Computed values

Within DFT-HSE06, Hg on Si's site in zinc-blende SiGe (F-43m) (an ordered alloy, in its lowest form at each charge) (remark: not checked against measurements) is found to have a change in formation energy at a hydrostatic volume change of -1.5% (charge -2, Fermi level at the valence band top) of 93 meV, a change in formation energy at a hydrostatic volume change of +1.5% (charge -2, Fermi level at the valence band top) of -93 meV, a change in formation energy at -2% biaxial strain in the (001) plane in the most favourable orientation (charge -2, Fermi level at the valence band top) of -49 meV, a change in formation energy at +2% biaxial strain in the (001) plane in the most favourable orientation (charge -2, Fermi level at the valence band top) of -518 meV, a change in formation energy at -1% strain under uniaxial stress along [110] in the most favourable orientation (charge -2, Fermi level at the valence band top) of -105 meV and a change in formation energy at +1% strain under uniaxial stress along [110] in the most favourable orientation (charge -2, Fermi level at the valence band top) of -123 meV. Substitutional Au in Mo (molybdenum) (Im-3m) was studied in DFT-PBEsol (remark: this method missed its lab check), where its change in formation energy at a hydrostatic volume change of -1.5% equals 38 meV, its change in formation energy at a hydrostatic volume change of +1.5% equals -39 meV, its change in formation energy at -2% biaxial strain in the (110) plane equals 56 meV, its change in formation energy at +2% biaxial strain in the (110) plane equals -63 meV, its change in formation energy at -1% strain under uniaxial stress along [100] equals 4 meV and its change in formation energy at +1% strain under uniaxial stress along [100] equals -21 meV. Be on Si's site in α-quartz SiO2 (P3221) (in its lowest form at each charge) was studied in DFT-HSE06 (remark: the spin is unsure; depends on the cell's size; not checked against measurements), where its change in formation energy at a hydrostatic volume change of -1.5% (charge 0) equals 26 meV, its change in formation energy at a hydrostatic volume change of +1.5% (charge 0) equals -24 meV, its change in formation energy at -2% biaxial strain in the (001) plane (charge 0) equals 160 meV, its change in formation energy at +2% biaxial strain in the (001) plane (charge 0) equals -152 meV, its change in formation energy at -1% strain under uniaxial stress along [100] in the most favourable orientation (charge 0) equals -8 meV and its change in formation energy at +1% strain under uniaxial stress along [100] in the most favourable orientation (charge 0) equals -70 meV. Within DFT-HSE06, In on Si's site next to interstitial Na in diamond cubic Si (Fd-3m) (in its lowest form at each charge) is found to have a change in formation energy at a hydrostatic volume change of -1.5% (charge 0) of 229 meV, a change in formation energy at a hydrostatic volume change of +1.5% (charge 0) of -223 meV, a change in formation energy at -2% biaxial strain in the (001) plane in the most favourable orientation (charge 0) of 388 meV, a change in formation energy at +2% biaxial strain in the (001) plane in the most favourable orientation (charge 0) of -370 meV, a change in formation energy at -1% strain under uniaxial stress along [110] in the most favourable orientation (charge 0) of 80 meV and a change in formation energy at +1% strain under uniaxial stress along [110] in the most favourable orientation (charge 0) of -96 meV. Al on Hf's site next to N on O's site in HfO2 (Pca21) (in its lowest form at each charge) was studied in DFT-HSE06 (remark: the supercell may bias an open shell's anisotropy; not checked against measurements), where its change in formation energy at a hydrostatic volume change of -1.5% (charge +3, Fermi level at the valence band top) equals 42 meV, its change in formation energy at a hydrostatic volume change of +1.5% (charge +3, Fermi level at the valence band top) equals -67 meV, its change in formation energy at -2% biaxial strain in the (001) plane (charge +3, Fermi level at the valence band top) equals 144 meV, its change in formation energy at +2% biaxial strain in the (001) plane (charge +3, Fermi level at the valence band top) equals -224 meV, its change in formation energy at -1% strain under uniaxial stress along [100] (charge +3, Fermi level at the valence band top) equals 60 meV and its change in formation energy at +1% strain under uniaxial stress along [100] (charge +3, Fermi level at the valence band top) equals -64 meV. Within DFT-HSE06, the O-vacancy pair (O_As–V_Ga) in zinc blende gallium monoarsenide (F-43m) (lowest-energy configuration for each charge state) is found to have a change in formation energy at a hydrostatic volume change of -1.5% (charge -1, Fermi level at the valence band top) of -215 meV, a change in formation energy at a hydrostatic volume change of +1.5% (charge -1, Fermi level at the valence band top) of 189 meV, a change in formation energy at -2% biaxial strain in the (001) plane in the most favourable orientation (charge -1, Fermi level at the valence band top) of -539 meV, a change in formation energy at +2% biaxial strain in the (001) plane in the most favourable orientation (charge -1, Fermi level at the valence band top) of 70 meV, a change in formation energy at -1% strain under uniaxial stress along [110] in the most favourable orientation (charge -1, Fermi level at the valence band top) of -211 meV and a change in formation energy at +1% strain under uniaxial stress along [110] in the most favourable orientation (charge -1, Fermi level at the valence band top) of -9 meV. Within DFT-HSE06, Ta on Si's site in 4H-SiC (P63mc) (in its lowest form at each charge) (remark: not checked against measurements) is found to have a change in formation energy at a hydrostatic volume change of -1.5% (charge 0) of 185 meV, a change in formation energy at a hydrostatic volume change of +1.5% (charge 0) of -180 meV, a change in formation energy at -2% biaxial strain in the (001) plane (charge 0) of 561 meV, a change in formation energy at +2% biaxial strain in the (001) plane (charge 0) of -568 meV, a change in formation energy at -1% strain under uniaxial stress along [100] in the most favourable orientation (charge 0) of 84 meV and a change in formation energy at +1% strain under uniaxial stress along [100] in the most favourable orientation (charge 0) of -139 meV. The vacancy-H pair (V_Al–H_i) in wurtzite aluminium nitride (lowest-energy configuration for each charge state) was studied in DFT-HSE06 (remark: the spin is unsure; not checked against measurements), where its change in formation energy at a hydrostatic volume change of -1.5% (charge 0) equals 68 meV, its change in formation energy at a hydrostatic volume change of +1.5% (charge 0) equals -82 meV, its change in formation energy at -2% biaxial strain in the (001) plane (charge 0) equals 99 meV, its change in formation energy at +2% biaxial strain in the (001) plane (charge 0) equals -204 meV, its change in formation energy at -1% strain under uniaxial stress along [100] in the most favourable orientation (charge 0) equals 11 meV and its change in formation energy at +1% strain under uniaxial stress along [100] in the most favourable orientation (charge 0) equals -38 meV.